DFT results

r2SCAN+rVV10 run on bare W(110) surface, reaction HfCl4 → HfCl3* + Cl* at a full inhibitor layer of pentanenitrile (bound by BuCN → C5H8N* + ½ H2; 2.7 per nm²), supercell area of 1.48 nm² finished: reacting Hf-Cl distance at the transition state = 2.66 Å, reacting Cl-W distance at the transition state = 3.11 Å
HSE06-D3//r2SCAN+rVV10 run on dicobalt hexacarbonyl tert-butylacetylene adsorbed on hydroxylated monoclinic HfO2(-111), with 2.3 terminal OH and 2.3 bridging OH per nm², not dissociated, surface concentration 0.76E14 cm-2 (remark: not checked against measurements) finished: adsorption energy (negative if bound) = -1.22 eV
r2SCAN meta-GGA run on H_i in a-In-Ga-Zn-O (In:Ga:Zn = 2:2:1), -1 charge state, H–In bond lengths 1.89 Å and 1.91 Å, shortest H···O distance 2.62 Å (remark: a learned potential made the glass; this method's wavenumbers just missed their lab check) finished: highest harmonic wavenumber of H = 1560 cm-1, Bader charge of H = -0.48 e
ωB97X-D3(BJ) run on gaseous H2⁺, doublet, cation of: hydrogen finished: zero-point energy = 0.133 eV, harmonic wavenumber = 2150 cm-1
harmonic transition-state theory on rev-vdW-DF2 run on reaction Ta(N(CH3)2)2N* + H* → Ta(N(CH3)2)N* + HN(CH3)2* on N-terminated ε-TaN(10-11) (remark: this method missed its lab check on barriers; the saddle is only one stage's, and another may be higher; DFT didn't follow the whole path) finished: log10 of the forward rate constant in s⁻¹ (200 °C, per site at unit coverages) = -11.5, log10 of the forward rate constant in s⁻¹ (300 °C, per site at unit coverages) = -7.1, log10 of the forward rate constant in s⁻¹ (400 °C, per site at unit coverages) = -4.0, log10 of the backward rate constant in s⁻¹ (300 °C, per site at unit coverages) = 4.0
PBE0-D3(BJ)/SMD//B3LYP-D4 run on oxidation of GeH(SiH3)2–SiH3 (SiGe model cluster) at the Ge–Si bond by CH3COOOH(aq), oxidation in a single elementary step, 1 molar etchant, 3 more waters included explicitly (remark: this method missed its lab check) finished: Gibbs energy of the reactant complex relative to the separated reactants (25 °C) = 22.2 kJ/mol, Gibbs energy of the transition state relative to the separated reactants (Ge-O forms, Si-O forms, Ge-Si breaks, O-O breaks and H transfer, 25 °C) = 99.7 kJ/mol, Gibbs energy of the product complex relative to the separated reactants (25 °C) = -372.9 kJ/mol
HSE06 hybrid DFT run on β-trisilicon tetranitride [P6_3/m, hexagonal], carbon interstitial, M_tot = 2 μ_B at q = 0, M_tot = 1 μ_B at q = -1 (remark: such values missed their lab check) finished: relaxation energy (charge 0, from the geometry of charge -1) = 1.51 eV, Huang Rhys factor (charge 0, from the geometry of charge -1) = 33, effective phonon energy (charge 0, along the 0/-1 configuration coordinate) = 42 meV, relaxation energy (charge -1, from the geometry of charge 0) = 1.36 eV, Huang Rhys factor (charge -1, from the geometry of charge 0) = 21, effective phonon energy (charge -1, along the 0/-1 configuration coordinate) = 58 meV
a mean-field microkinetic model on rev-vdW-DF2 (worse than guessing on published processes) run on thermal atomic layer deposition of Ru on Ru(0001) using Ru(cod)(CO)3 followed by O2 and then H2, doses: 10 Pa for 2 s then 100 Pa for 10 s then 100 Pa for 10 s, with 5 s purges, cod: 1,5-cyclooctadiene (remark: this model missed its lab check; the model has no sink for the precursor's carbon, so any that stays limits growth; self-limited growth) finished: net Ru growth per cycle (400 °C) = 2.2 atoms/nm²
rev-vdW-DF2 run on CHCHCCHC on the (111) surface of nickel finished: shortest bond from adsorbate C to surface Ni = 1.83 Å, longest C-C bond length within the adsorbate = 1.44 Å, longest C-H bond length within the adsorbate = 1.11 Å
r2SCAN meta-GGA run on amorphous In-Ga-Zn oxide (In:Ga:Zn = 3:2:1), O atom (bonded to 4 In; 2.90 Å from the defect) at an O vacancy holding two H (charge +2; as one H on metal and a hydroxyl; the missing O was bonded to 2 In, 1 Ga and 1 Zn; nearest metals Ga at 1.9 Å, Zn at 2.4 Å, In at 2.7 Å, In at 3.0 Å and In at 3.7 Å) (remark: such values missed their lab check; a learned potential made the glass; the sign means little, as η is near 1) finished: quadrupole coupling C_Q of ¹⁷O = 2.58 MHz, field-gradient asymmetry η = 0.94
scalar-relativistic r2SCAN run on isolated system of one neutral technetium atom and one neutral lutetium atom, lowest-energy state found, with respect to the isolated atoms (remark: not checked against measurements) finished: interaction energy (0.35 Å apart) = 10210.9 eV, interaction energy (0.4 Å apart) = 6983.7 eV, interaction energy (0.45 Å apart) = 4889.3 eV, interaction energy (0.5 Å apart) = 3431.4 eV, interaction energy (0.6 Å apart) = 1790.3 eV, interaction energy (0.7 Å apart) = 1009.1 eV
ωB97M-V//r2SCAN+rVV10 run on Si(100)-(2×1), with one Cl on each dimer atom, reaction HfCl4 → HfCl3* + Cl* (opening one of the surface's Si-Si bonds), 1.18 nm² cell (remark: r2SCAN+rVV10 missed its lab check on barriers; a higher saddle may lie on the way; a lower path may exist; the saddle covers only part of the step) finished: activation barrier (from the adsorbed state) = 2.17 eV, transition-state energy (relative to the separated reactants) = 1.78 eV
r2SCAN meta-GGA run on amorphous InGaZnO4 of low density (5.53 g/cm³), O atom (bonded to 3 In and 1 Ga; to 2 In and 1 Ga without the defect; 2.46 Å from the defect) at an O vacancy (charge 0; the missing O was bonded to 1 In and 2 Ga; nearest metals Ga at 1.5 Å, In at 1.7 Å, Ga at 2.5 Å, Zn at 3.3 Å and In at 3.4 Å) (remark: not checked against measurements; a learned potential made the glass; with the core hole its sign may differ) finished: initial-state O 1s binding-energy shift (relative to its element's mean in the defect-free film) = 0.38 eV, initial-state O 1s binding-energy shift (relative to the same atom without the defect) = 0.62 eV
HSE06 hybrid DFT run on α-quartz SiO2 [P3221], As on Si's site next to F on O's site, charge +1, spin 1/2, about C1 symmetry, nucleus: O with 2 Si at 1.61 to 1.63 Å, 3.13 Å from the atom with the most spin (remark: this charge is never the stable one) finished: principal ¹⁷O hyperfine value (smallest in size) = -2.73 MHz, principal ¹⁷O hyperfine value (middle in size) = -2.85 MHz, principal ¹⁷O hyperfine value (largest in size) = -7.58 MHz, core-polarization part of the isotropic ¹⁷O hyperfine coupling = 1.02 MHz
ωB97M-V/C-PCM//B3LYP-D4 run on Si(SiH3)3-F + OH⁻ (Si-F cleavage in water, cluster model of halogen-etched Si), no further explicit waters, etchant at 1 mol/L, associative path (remark: this method missed its lab check; with so few waters the separated reactants lie too high, so the etchant seems too reactive) finished: Gibbs energy of the reactant complex relative to the separated reactants (25 °C) = 22.3 kJ/mol, Gibbs energy of the intermediate relative to the separated reactants (adduct, 25 °C) = -108.6 kJ/mol, Gibbs energy of the second transition state relative to the separated reactants (Si-F breaks, 25 °C) = -76.8 kJ/mol, Gibbs energy of the product complex relative to the separated reactants (25 °C) = -97.6 kJ/mol
r2SCAN+rVV10 run on hydroxylated α-Al2O3(0001) with a bridging OH density of 15.3 nm⁻², band of the bend of OH bonded to two Al (the lower in wavenumber of 2 such; 5 modes per cell), simulation cell of 1.4 nm² (remark: such values missed their lab check in r2SCAN+rVV10) finished: harmonic wavenumber of the band's lowest mode = 726 cm-1, harmonic wavenumber of the band's highest mode = 769 cm-1